Calculated properties

formula; space group; system; method; remark; extrinsic diffusion activation energy (fixed vacancy concentration) [eV]
orthorhombic MoN; Pnma; vacancy-mediated rhodium diffusion, Mo-site substitution plus Mo vacancy, b < c < a cell convention; DFT-r2SCAN; "this method missed its lab check; the perfect host can distort, which makes this less sure"; 2.15